Calculated properties

Compound  Case  Functional  Remark  top of the occupied states relative to that of the polar orthorhombic Pca2_1 film, anion-aligned [eV]  Conduction-band offset relative to the polar Pca21 film (anion-aligned) [eV]
indium-doped ZrO2, antipolar orthorhombic phase (Pbca), 6.25% of cation sites doped, 1.56% of oxygen sites vacant as compensation  in-plane lattice fixed to the polar phase's (001) plane at +2% biaxial strain, most stable orientation of this phase, one Zr30In2O63 special quasirandom structure  HSE06 on r²SCAN+rVV10 geometries  not checked against measurements  -0.08  -0.07
Mg-substituted m-phase HfO2 (P21/c) with a Mg cation fraction of 6.25% and a compensating O-vacancy fraction of 3.12%  in-plane lattice fixed to the polar phase's (111) plane at 0% biaxial strain, most stable orientation of this phase, one Hf30Mg2O62 special quasirandom structure  HSE06 on r²SCAN+rVV10 geometries  not checked against measurements; the monoclinic phase is strongly distorted  -0.13  0.00
antipolar o-Hf0.5Zr0.5O2 (Pbca) with Ti substituted at 12.5% of the cation sites  in-plane lattice fixed to the polar phase's (111) plane at +2% biaxial strain, most stable orientation of this phase, one Hf14Zr14Ti4O64 special quasirandom structure  HSE06 on r²SCAN+rVV10 geometries  not checked against measurements  0.02  -0.18
antipolar orthorhombic (Pbca) ZrO2 with Al on 12.5% of the cation sites and compensating vacancies on 3.12% of the O sites  clamped to the polar phase's (111) plane at 0% biaxial strain, in its own lowest orientation, one quasi-random Zr28Al4O62 cell  HSE06 on r²SCAN+rVV10 geometries  not checked against measurements; the polar phase is strongly distorted  0.08  -0.20
polar orthorhombic (Pca21) ZrO2 with La on 6.25% of the cation sites and compensating vacancies on 1.56% of the O sites  clamped to the polar phase's (111) plane at +2% biaxial strain, in its own lowest orientation, one quasi-random Zr30La2O63 cell  HSE06 on r²SCAN+rVV10 geometries  not checked against measurements  0.00  0.00
vacancy-compensated Nd-doped Pca2₁ HfO2, Nd on 6.25% of cation sites and vacancies on 1.56% of O sites  in-plane lattice fixed to the polar phase's (001) plane at -2% biaxial strain, most stable orientation of this phase, one Hf30Nd2O63 special quasirandom structure  HSE06 on r²SCAN+rVV10 geometries  not checked against measurements; 4f levels left out  -0.08  -0.04
gadolinium-doped ZrO2, antipolar orthorhombic phase (Pbca), 12.5% of cation sites doped, 3.12% of oxygen sites vacant as compensation  in-plane lattice fixed to the polar phase's (111) plane at +2% biaxial strain, most stable orientation of this phase, one Zr28Gd4O62 special quasirandom structure  HSE06 on r²SCAN+rVV10 geometries  not checked against measurements; the polar phase is strongly distorted; a more distorted form of the stress-free polar phase is lower; 4f levels left out  -0.05  0.13
vacancy-compensated Y-doped Pca2₁ HfO2, Y on 6.25% of cation sites and vacancies on 1.56% of O sites  in-plane lattice fixed to the polar phase's (111) plane at -3% biaxial strain, most stable orientation of this phase, one Hf30Y2O63 special quasirandom structure  HSE06 on r²SCAN+rVV10 geometries  not checked against measurements  0.01  0.81
vacancy-compensated Nd-doped Pca2₁ ZrO2, Nd on 6.25% of cation sites and vacancies on 1.56% of O sites  in-plane lattice fixed to the polar phase's (111) plane at +2% biaxial strain, most stable orientation of this phase, one Zr30Nd2O63 special quasirandom structure  HSE06 on r²SCAN+rVV10 geometries  not checked against measurements; 4f levels left out  0.00  0.00
ZrO2 in the tetragonal P42/nmc structure with Lu replacing 6.25% of the cations, charge-balanced by vacancies on 1.56% of the O sites  in-plane lattice fixed to the polar phase's (111) plane at -2% biaxial strain, most stable orientation of this phase, one Zr30Lu2O63 special quasirandom structure  HSE06 on r²SCAN+rVV10 geometries  not checked against measurements  -0.09  0.71
polar orthorhombic (Pca21) ZrO2 with Ga on 6.25% of the cation sites and compensating vacancies on 1.56% of the O sites  clamped to the polar phase's (001) plane at +3% biaxial strain, in its own lowest orientation, one quasi-random Zr30Ga2O63 cell  HSE06 on r²SCAN+rVV10 geometries  not checked against measurements; the polar phase is strongly distorted  -0.03  0.04
Mg-substituted m-phase Hf0.5Zr0.5O2 (P21/c) with a Mg cation fraction of 3.12% and a compensating O-vacancy fraction of 1.56%  in-plane lattice fixed to the polar phase's (001) plane at +3% biaxial strain, most stable orientation of this phase, one Zr16Hf15MgO63 special quasirandom structure  HSE06 on r²SCAN+rVV10 geometries  not checked against measurements  0.05  0.20
antipolar o-ZrO2 (Pbca) with Sn substituted at 6.25% of the cation sites  in-plane lattice fixed to the polar phase's (001) plane at 0% biaxial strain, most stable orientation of this phase, one Zr30Sn2O64 special quasirandom structure  HSE06 on r²SCAN+rVV10 geometries  not checked against measurements  -0.13  -0.13
HfO2 in the tetragonal P42/nmc structure with Lu replacing 6.25% of the cations, charge-balanced by vacancies on 1.56% of the O sites  in-plane lattice fixed to the polar phase's (111) plane at -2% biaxial strain, most stable orientation of this phase, one Hf30Lu2O63 special quasirandom structure  HSE06 on r²SCAN+rVV10 geometries  not checked against measurements; the tetragonal cell is distorted, and is tetragonal only on average  -0.08  0.97
ZrO2, orthorhombic Pbca, antipolar, V_O site fraction 3.12%, uncompensated  epitaxially matched to polar-phase (111) at +2% in-plane biaxial strain, oriented to minimize its own energy, Zr32O62 cell  HSE06 on r²SCAN+rVV10 geometries  not checked against measurements  0.10  -0.14